Calculations on a Mn interstitial defect (Mn_i) in ZrO2 (Pca21) with r²SCAN (remark: a lower state may be missing) yield a μ_Mn in the PAW sphere at defect charge state q = +1 of 1.88 μ_B and a μ_Mn in the PAW sphere at defect charge state q = -2 of 1.63 μ_B.

With r²SCAN, we obtain for a Mn interstitial defect (Mn_i) in β-Si3N4 (remark: a lower state may be missing) a μ_Mn in the PAW sphere at defect charge state q = +2 of 4.50 μ_B, a μ_Mn in the PAW sphere at defect charge state q = +1 of 3.71 μ_B, a μ_Mn in the PAW sphere at defect charge state q = 0 of 3.03 μ_B, a μ_Mn in the PAW sphere at defect charge state q = -2 of 3.15 μ_B, a μ_Mn in the PAW sphere at defect charge state q = -3 of 3.39 μ_B and a μ_Mn in the PAW sphere at defect charge state q = -4 of 1.03 μ_B.

With r²SCAN, we obtain for Mn on Al's site in InAl7N8 (Cm) (an ordered alloy, on the 4b site with 4 N neighbours at a mean 1.90 Å) a μ_Mn in the PAW sphere at defect charge state q = 0 of 3.62 μ_B and a μ_Mn in the PAW sphere at defect charge state q = -1 of 4.29 μ_B.

With r²SCAN, we obtain for a Mn interstitial defect (Mn_i) in rutile TiO2 (remark: a lower state may be missing) a μ_Mn in the PAW sphere at defect charge state q = +4 of 2.73 μ_B and a μ_Mn in the PAW sphere at defect charge state q = +2 of 3.22 μ_B.

Calculations on a Mn interstitial defect (Mn_i) in alpha-Al2O3 with r²SCAN (remark: a lower state may be missing) yield a μ_Mn in the PAW sphere at defect charge state q = +3 of 1.86 μ_B and a μ_Mn in the PAW sphere at defect charge state q = +2 of 0.93 μ_B.